Computed values

## a-InZnO (In:Zn = 1:5), H atom (neighbours Zn at 1.71 Å (which has 4 O), In at 1.90 Å (4 O); nearest O at 2.39 and 2.54 Å) at interstitial H (charge -1; as H on metal; nearest metals Zn at 1.7 Å, In at 1.9 Å, In at 2.8 Å, Zn at 2.8 Å and Zn at 2.9 Å)
LAK on r²SCAN geometries results
remark: such values missed their lab check, which had only other elements; a learned potential made the glass; usually not the lowest form at this charge
quadrupole coupling C_Q of ²H: 0.058 MHz
field-gradient asymmetry η: 0.23

## amorphous In-Ga oxide (In:Ga = 1:1), In atom (bonded to 5 O; 3.54 Å from the defect) at an O vacancy holding one H (charge -1; as H on metal; the missing O was bonded to 1 In and 2 Ga; nearest metals Ga at 1.7 Å, In at 2.0 Å, Ga at 3.0 Å, Ga at 3.5 Å and Ga at 3.5 Å)
LAK on r²SCAN geometries results
remark: such values missed their lab check, which had only other elements; a learned potential made the glass; it may ionize in a larger cell; metals trap two of the electrons, and in HSE06 such forms are almost never as stable as charge +1; includes a lasting rearrangement of the glass
quadrupole coupling C_Q of ¹¹⁵In: -204 MHz

## TiB2 (P6/mmm, no. 191), Bi_Ti center
RPBE on r²SCAN geometries results
remark: not checked against measurements; may not be converged with the cell's size
solution energy (against bulk Bi and bulk Ti): 10.27 eV

## Rh(CH2CHCH2)(CO)2 adsorbed on Al/Rh-terminated RhAl(110) precovered with 15.8 Rh per nm², 1.01 nm² cell
rev-vdW-DF2 results
remark: it may split as it lands
shortest bond from adsorbate Rh to surface Rh: 2.61 Å
shortest bond from adsorbate C to surface Rh: 1.91 Å
longest Rh-C bond length within the adsorbate: 2.19 Å
longest C-C bond length within the adsorbate: 1.42 Å
longest C-O bond length within the adsorbate: 1.20 Å

## Mg at the Σ7(321)[-111] symmetric tilt GB in bcc Mo, solute in place of Mo, solute density per area 2.69 nm⁻²
PBEsol + Landauer transport results
remark: the same calculation in r2SCAN missed its lab check on pure metals' clean boundaries; may not be converged
specific resistance added to the clean boundary's: 0.179 fΩ m²
specific resistance: 0.918 fΩ m²
mean electron reflection probability: 53.1 %
Landauer conductance per area: 0.5785 ×10¹⁵ S/m²

## the reaction Pt(acac)2(g) + 6 H2O(g) → Pt(s) + 10 CO(g) + 13 H2(g), acac: acetylacetonate
ωB97M(2) with measured sublimation enthalpies results
remark: the same calculation in ωB97M-V missed its lab check
reaction enthalpy at 298 K: 10.14 eV

## wurtzite GaN (P63mc, no. 186), Au_i center, charge +2, spin 1/2, about Cs symmetry, nucleus: N with 2 Ga at 1.89 Å and 1 Au at 1.90 Å, with the most spin
DD-PBE0 on HSE06 geometries results
isotropic ¹⁴N hyperfine coupling a: 25.7 MHz
axial ¹⁴N hyperfine coupling b (A∥ = a + 2b): 34.8 MHz
quadrupole coupling eQVzz/h of ¹⁴N: 3.53 MHz
net spin on the atom (in its Voronoi cell): 0.712 electrons

## Hf on Mo's site beside O on S's site in free-standing monolayer 2H-MoS2
r²SCAN+rVV10 results
remark: such values missed their lab check
transition level above valence band (-1/-2): 1.79 eV
transition level below conduction band (-1/-2): -0.02 eV
transition level relative to the vacuum level (-1/-2): -4.38 eV

## bare Cu(111), surface Cu atom (bonded to 9 Cu, and to Cl of the adsorbate; level with the adsorbate-free surface's top heavy atom; one of 8 alike) beside the adsorbed product of the step MoCl4* → MoCl3* + Cl* (earlier: MoCl5 dissociates at its bond to Cl), coverage 1.14 per nm²
r²SCAN on r²SCAN+rVV10 geometries results
remark: the product may have lower forms
Bader charge of Cu (ground state): 0.15 e
Bader charge of Cu (with the core hole, counting its charge): 0.65 e
range of the initial-state Cu 2p3/2 shifts over the like atoms (highest less lowest): 0.14 eV

## Al0.75Sc0.25N (wurtzite), Ca content 4.17% and Hf content 4.17% of cation sites, fully relaxed, one Al32Sc12Hf2Ca2N48 SQS, uniform switching through the layered hexagonal (P6_3/mmc) structure
DFT (r2SCAN) results
remark: not checked against measurements
switching barrier: 110.2 meV per formula unit
energy of the reversed state relative to the start, with the dopants left in place: 19.0 meV per formula unit
spontaneous polarization (half the charge switched along c): 110.4 μC/cm²

## hexagonal La2O3 (P-3m1), Cr on La's site, net spin 1 μB at charge +2 and 2 μB at charge +1
DFT (r2SCAN) results
mass-weighted displacement ΔQ between the charge states (+2/+1): 2.63 amu^½ Å
largest displacement of an atom between the charge states (+2/+1): 0.16 Å

## bond-breaking step that turns adsorbed SiFI into adsorbed SiF plus iodine adatom on Si/Ti-terminated Ti5Si3(0001)
optB88-vdW//rev-vdW-DF2 results
remark: the same calculation in rev-vdW-DF2 missed its lab check; the program warned about an electronic state; the barrier may be far too high, as the top wasn't joined to the reactant; no saddle, as the path falls straight to the products
energy of the proposed path's top above the adsorbed reactant: 0.68 eV